DFT results

formula & space group & case & functional & remark & m$_e$* [m_0] \\
\hline
TaSbO5 & C2/m & - & PBE & - & 0.43 \\
3R-tungsten disulphide & - & +2% uniaxial strain along [0001] & PBE+D3(BJ) & - & 0.53 \\
K$_2$WO$_4$ (dipotassium tungstate) & C2/m, monoclinic & -0.8% biaxial strain in the (001) plane & PBEsol & - & 0.57 \\
K2NiF4-type C2S & - & -1% biaxial strain in the (110) plane & r²SCAN & - & 0.62 \\
YBiIn$_2$O$_6$ & P$\bar{3}$m1, trigonal & - & PBEsol & - & 0.45 \\
WMo$_3$S$_4$Se$_4$ & Pm, monoclinic & -2% biaxial strain in the (001) plane & PBE & doubtful & 0.52 \\
Sn$_3$Ge$_3$N$_8$ & P$\bar{6}$, hexagonal & - & PBEsol & - & 0.16 \\
BaSrHf2O6 & P4/mmm, No. 123 & - & SCAN & - & 0.48 \\
ZrOS (zirconium oxysulfide) & F$\bar{4}$3m, cubic & - & TASK & - & 0.60 \\
SnGeSeTe & Pmn2$_1$, orthorhombic & +3% biaxial strain in the (010) plane, other dimensions held & rev-vdW-DF2 & doubtful & 0.30 \\
LaScO3 & P3m1 & on the lattice of LaLuO3 & PBEsol & - & 1.73 \\
Zn$_8$S$_5$Se$_3$ & P3m1, trigonal & +2% uniaxial strain along [1-100], other dimensions held & r²SCAN & - & 0.17 \\
CaCO$_3$ (calcium carbonate) & Pnma, orthorhombic & +2.4% biaxial strain in the (001) plane & PBE & - & 1.49 \\
GeSi$_2$N$_4$ & Cc, monoclinic & +1% biaxial strain in the (001) plane & PBEsol & - & 0.43 \\
MgZnO$_2$ & P3m1, trigonal & - & r²SCAN & - & 0.32 \\
MgCdAl$_4$O$_8$ & F$\bar{4}$3m, cubic & on the lattice of MgZnAl4O8 & PBEsol & - & 0.36 \\
GaAl2B3N6 & P3m1 & +3% shear strain between [11-20] and [1-100] & mBJ & - & 0.69 \\
Al3PAs2 & P3m1 & - & PBE+D3(BJ) & - & 0.33 \\
HfSiC2 & R3m & -1.5% biaxial strain in the (0001) plane & PBEsol & - & 0.84 \\
TiSiC2 & P63mc & - & GLLB-SC & - & 0.47 \\
Sr$_2$ScNbO$_6$ & Amm2, orthorhombic & +3% biaxial strain in the (010) plane, other dimensions held & WC & - & 2.23 \\
Sr$_3$Hf$_2$SnO$_9$ & P4/mmm, tetragonal & - & RPBE & - & 0.42 \\
Li$_2$NbBiO$_6$ & R3, rhombohedral & -1.5% biaxial strain in the (0001) plane & PBE & - & 0.65 \\
2H-tungsten telluride & - & +1.5% biaxial strain in the (0001) plane & rev-vdW-DF2 & doubtful & 0.46 \\
Al$_2$Hf$_2$O$_7$ & C2/m, monoclinic & - & r²SCAN & - & 0.60 \\
Ga$_5$AlN$_6$ & Cm, monoclinic & -3.6% uniaxial strain along [010], other dimensions held & PBE & - & 0.20 \\
WSnO$_4$ & Pnna, orthorhombic & +1.2% biaxial strain in the (010) plane & PBEsol & - & 2.62 \\
Zn$_4$HfSiO$_8$ & I$\bar{4}$, tetragonal & - & r²SCAN & - & 0.36 \\
tetragonal γ-lithium aluminum oxide & - & +1.6% biaxial strain in the (001) plane & PBEsol & - & 0.47 \\
Ga3AlO6 & Cm & +0.8% uniaxial strain along [010] & PBE & - & 0.26 \\
GaAl$_2$N$_3$ & P3m1, trigonal & +3% uniaxial strain along [0001] & LDA & - & 0.24 \\
LuTaO$_4$ (lutetium tantalate) & Pmn2$_1$, orthorhombic & - & LDA & - & 0.98 \\